DFT results

Formula & Symmetry & System & Theory & Remark & Result \\
\hline
FeCr₂S₄ & C2/m, monoclinic & - & PBEsol+DMFT & - & highest long-lived on-site d-electron moment in the paramagnetic (PM) phase 0.518 μ_B; largest instantaneous d-electron local moment 2.014 μ_B; quasi-particle mass in units of the bare band mass 1.556 \\
Co₅Pt₃Ni₆ & P3m1, trigonal & - & PBEsol+DMFT & - & highest long-lived on-site d-electron moment in the paramagnetic (PM) phase 1.350 μ_B; largest instantaneous d-electron local moment 1.817 μ_B \\
Heusler MnCo₂Ge & - & In_Mn, 1 in 8 & PBEsol+DMFT & - & highest long-lived on-site d-electron moment in the paramagnetic (PM) phase 3.393 μ_B; largest instantaneous d-electron local moment 3.575 μ_B \\
Ti₆Ga₂C & P4/mmm, tetragonal & - & PBEsol+DMFT & - & highest long-lived on-site d-electron moment in the paramagnetic (PM) phase 0.343 μ_B; largest instantaneous d-electron local moment 1.678 μ_B \\
Ru₂AgAu₃O₁₀ & Pmm2, orthorhombic & - & PBEsol+DMFT & - & highest long-lived on-site d-electron moment in the paramagnetic (PM) phase 0.063 μ_B; largest instantaneous d-electron local moment 1.514 μ_B; quasi-particle mass in units of the bare band mass 1.011 \\
MoVS₃Se & Pmm2, orthorhombic & P_S (site 2 of 3), 1 in 12 & PBEsol+DMFT & - & highest long-lived on-site d-electron moment in the paramagnetic (PM) phase 0.305 μ_B; largest instantaneous d-electron local moment 1.811 μ_B \\
(001) Ni₂Cu surface & I4₁/amd, tetragonal & 10.5 Å film & PBEsol+DMFT & - & highest long-lived on-site d-electron moment in the paramagnetic (PM) phase 0.665 μ_B; largest instantaneous d-electron local moment 1.023 μ_B; quasi-particle mass in units of the bare band mass 2.975 \\
MgMoO4 & C2/c & F substituting for O (2-fold site), 1 in 24 & PBEsol+DMFT & - & highest long-lived on-site d-electron moment in the paramagnetic (PM) phase 0.895 μ_B; largest instantaneous d-electron local moment 1.638 μ_B \\
MnCo₅ & P4/mmm, tetragonal & - & PBEsol+DMFT & - & highest long-lived on-site d-electron moment in the paramagnetic (PM) phase 0.910 μ_B; largest instantaneous d-electron local moment 2.256 μ_B; quasi-particle mass in units of the bare band mass 1.978 \\
Ta3Ir & Pm-3n & Mn substituting for Ta, 1 in 24 & PBEsol+DMFT & - & highest long-lived on-site d-electron moment in the paramagnetic (PM) phase 1.915 μ_B; largest instantaneous d-electron local moment 2.642 μ_B \\
Co₂Ni₃Pd₃ & P2/m, monoclinic & - & PBEsol+DMFT & - & highest long-lived on-site d-electron moment in the paramagnetic (PM) phase 1.559 μ_B; largest instantaneous d-electron local moment 1.883 μ_B; quasi-particle mass in units of the bare band mass 3.462 \\
NbRh2Al3 & P4/mmm & (110) surface, 4.2 Å film & PBEsol+DMFT & - & highest long-lived on-site d-electron moment in the paramagnetic (PM) phase 0.059 μ_B; largest instantaneous d-electron local moment 1.760 μ_B; quasi-particle mass in units of the bare band mass 1.080 \\
(11-20) NiAgCu₂ surface & R3m, rhombohedral & 3.9 Å film & PBEsol+DMFT & - & highest long-lived on-site d-electron moment in the paramagnetic (PM) phase 0.661 μ_B; largest instantaneous d-electron local moment 1.018 μ_B; quasi-particle mass in units of the bare band mass 2.850 \\
(0001) RhNi₃ surface & P6₃/mmc, hexagonal & 6.1 Å film & PBEsol+DMFT & - & highest long-lived on-site d-electron moment in the paramagnetic (PM) phase 0.474 μ_B; largest instantaneous d-electron local moment 1.237 μ_B; quasi-particle mass in units of the bare band mass 2.272 \\
(100) SmMnSi surface & P4/nmm, tetragonal & 7.8 Å film & PBEsol+DMFT & - & highest long-lived on-site d-electron moment in the paramagnetic (PM) phase 2.247 μ_B; largest instantaneous d-electron local moment 2.775 μ_B \\
(110) half-Heusler TiIrAs surface & - & 4.2 Å film & PBEsol+DMFT & - & highest long-lived on-site d-electron moment in the paramagnetic (PM) phase 0.112 μ_B; largest instantaneous d-electron local moment 1.541 μ_B \\
MnIrCoAl & F-43m & neutral Al vacancy, 32-atom cell & PBEsol+DMFT & - & highest long-lived on-site d-electron moment in the paramagnetic (PM) phase 3.518 μ_B; largest instantaneous d-electron local moment 3.697 μ_B \\
Sr₂IrRh₃ & R-3m, rhombohedral & - & PBEsol+DMFT & - & highest long-lived on-site d-electron moment in the paramagnetic (PM) phase 0.130 μ_B; largest instantaneous d-electron local moment 1.168 μ_B; quasi-particle mass in units of the bare band mass 1.175 \\
Nb3NiS6 & P6322 & - & PBEsol+DMFT & - & highest long-lived on-site d-electron moment in the paramagnetic (PM) phase 0.616 μ_B; largest instantaneous d-electron local moment 1.677 μ_B \\
MoMnInC & P-3m1, trigonal & Fe_Mn, 1 in 8 & PBEsol+DMFT & - & highest long-lived on-site d-electron moment in the paramagnetic (PM) phase 2.095 μ_B; largest instantaneous d-electron local moment 2.695 μ_B \\
NiO & Fm-3m, cubic & - & PBEsol+DMFT & not the ground state & highest long-lived on-site d-electron moment in the paramagnetic (PM) phase 1.888 μ_B; largest instantaneous d-electron local moment 1.916 μ_B \\
HfZr₂Co₃ & P-3m1, trigonal & - & PBEsol+DMFT & - & highest long-lived on-site d-electron moment in the paramagnetic (PM) phase 0.454 μ_B; largest instantaneous d-electron local moment 1.482 μ_B; quasi-particle mass in units of the bare band mass 1.645 \\
AuCoF6 & - & Rh substituting for Co in a sheet, 1 in 4 & PBEsol+DMFT & - & highest long-lived on-site d-electron moment in the paramagnetic (PM) phase 3.791 μ_B; largest instantaneous d-electron local moment 3.817 μ_B \\
Mn₈Co₁₀NiPd & I4/mmm, tetragonal & - & PBEsol+DMFT & - & highest long-lived on-site d-electron moment in the paramagnetic (PM) phase 3.101 μ_B; largest instantaneous d-electron local moment 3.368 μ_B \\
cubic perovskite SrFeO₃ & Pm-3m, cubic & neutral V_O, 35-atom cell & PBEsol+DMFT & - & highest long-lived on-site d-electron moment in the paramagnetic (PM) phase 4.162 μ_B; largest instantaneous d-electron local moment 4.263 μ_B \\
Sc₂MnNi₂ & C2/m, monoclinic & - & PBEsol+DMFT & - & highest long-lived on-site d-electron moment in the paramagnetic (PM) phase 3.294 μ_B; largest instantaneous d-electron local moment 3.485 μ_B \\
CrCoIr2 & P4/mmm & - & PBEsol+DMFT & - & highest long-lived on-site d-electron moment in the paramagnetic (PM) phase 1.159 μ_B; largest instantaneous d-electron local moment 2.351 μ_B; quasi-particle mass in units of the bare band mass 1.873 \\
MgMnCr4Se8 & I-4m2 & Ti substituting for Cr, 1 in 8 & PBEsol+DMFT & - & highest long-lived on-site d-electron moment in the paramagnetic (PM) phase 4.752 μ_B; largest instantaneous d-electron local moment 4.780 μ_B \\
Cu₂Ag₄ZnO₈ & I4/mmm, tetragonal & - & PBEsol+DMFT & - & highest long-lived on-site d-electron moment in the paramagnetic (PM) phase 0.004 μ_B; largest instantaneous d-electron local moment 0.333 μ_B \\
Fe5Si3 & I4/mcm & Ga substituting for Si (next to 8 Fe and 2 Si), 1 in 12 & PBEsol+DMFT & - & highest long-lived on-site d-electron moment in the paramagnetic (PM) phase 0.974 μ_B; largest instantaneous d-electron local moment 1.931 μ_B \\
Co4PdNi2 & Cm & - & PBEsol+DMFT & - & highest long-lived on-site d-electron moment in the paramagnetic (PM) phase 1.304 μ_B; largest instantaneous d-electron local moment 1.780 μ_B; quasi-particle mass in units of the bare band mass 2.844 \\
alpha-NiMoO₄ & - & W_Mo (site 1 of 2), 1 in 4 & PBEsol+DMFT & - & highest long-lived on-site d-electron moment in the paramagnetic (PM) phase 1.848 μ_B; largest instantaneous d-electron local moment 1.896 μ_B \\